HfZrPdZn [P4mm] by DFT (r2SCAN) -> states at the Fermi level 0.70 per eV per atom
FeLa2PdSi4 [Amm2, no. 38] by DFT (r2SCAN) -> states at the Fermi level 0.58 per eV per atom
MnPd3Sn4Sr2 [P-4m2, no. 115] by DFT (r2SCAN) -> states at the Fermi level 0.49 per eV per atom
Ca2IrZn3Ge4 [P-4m2] by DFT (r2SCAN) -> states at the Fermi level 0.37 per eV per atom
Ga2PPd8 [C2/m, no. 12] by DFT (r2SCAN) -> states at the Fermi level 0.30 per eV per atom
InNi2Pt [I4/mmm, no. 139] by DFT (r2SCAN) -> states at the Fermi level 0.69 per eV per atom
HfN4TaY2 [P2/m, no. 10] by DFT (r2SCAN) -> states at the Fermi level 0.27 per eV per atom
Ba2GeN [Pnma, no. 62] by r2SCAN+rVV10 -> states at the Fermi level 0.73 per eV per atom
Ag3PtSc4 [P4/mmm, no. 123] by DFT (r2SCAN) -> states at the Fermi level 0.66 per eV per atom
Ca2Pd2Sr3 [C2/m, no. 12] by DFT (r2SCAN) -> states at the Fermi level 0.43 per eV per atom
AgCa6RhSr2 [Fm-3m, no. 225] by DFT (r2SCAN) -> states at the Fermi level 0.53 per eV per atom
AlInSr2 [P4/mmm, no. 123] by DFT (r2SCAN) -> states at the Fermi level 0.52 per eV per atom
Ti2Nb3Al3 [Pmmm] by DFT (r2SCAN) -> states at the Fermi level 0.73 per eV per atom
HfMn4Zr [P63mc, no. 186] by DFT (r2SCAN) -> states at the Fermi level 0.49 per eV per atom
SeY2 [Cmcm, no. 63] by r2SCAN+rVV10 -> states at the Fermi level 0.67 per eV per atom
Co3MnTa2 [R-3m, no. 166] by DFT (r2SCAN) -> states at the Fermi level 1.07 per eV per atom
BaCaSn [P-62m, no. 189] by DFT (r2SCAN) -> states at the Fermi level 0.013 per eV per atom
AgRhO3 [Pmma] by DFT (r2SCAN) -> states at the Fermi level 0.57 per eV per atom
Co2Ni7Pt2 [C2/m, no. 12] by DFT (r2SCAN) -> states at the Fermi level 1.06 per eV per atom
Ce5Mg41 [I4/m, no. 87] by DFT (r2SCAN) -> states at the Fermi level 0.39 per eV per atom
LiCo2Cl6 [C2/c] by r2SCAN+U+rVV10 -> states at the Fermi level 0.40 per eV per atom
CCr2Si2Y [P4/mmm, no. 123] by DFT (r2SCAN) -> states at the Fermi level 0.43 per eV per atom
B2LaOs2 [Fddd, no. 70] by DFT (r2SCAN) -> states at the Fermi level 0.31 per eV per atom
AsLa4Te3 [Cmmm, no. 65] by r2SCAN+rVV10 -> states at the Fermi level 0.51 per eV per atom
B5Ru3Sr2 [C2, no. 5] by DFT (r2SCAN) -> states at the Fermi level 0.26 per eV per atom
Ba2Ca12Ga7 [P-6, no. 174] by DFT (r2SCAN) -> states at the Fermi level 0.57 per eV per atom
NbIrGe [Pnma] by DFT (r2SCAN) -> states at the Fermi level 0.20 per eV per atom
Au3Mg5Sr [Cmcm, no. 63] by DFT (r2SCAN) -> states at the Fermi level 0.43 per eV per atom
CrPdRh2 [P4/mmm, no. 123] by DFT (r2SCAN) -> states at the Fermi level 0.92 per eV per atom
RhTi2Zn [P4/mmm, no. 123] by DFT (r2SCAN) -> states at the Fermi level 0.76 per eV per atom
YbPdAs [P-62m] by DFT (r2SCAN) -> states at the Fermi level 1.82 per eV per atom
V6Rh5Pd [Pm] by DFT (r2SCAN) -> states at the Fermi level 0.54 per eV per atom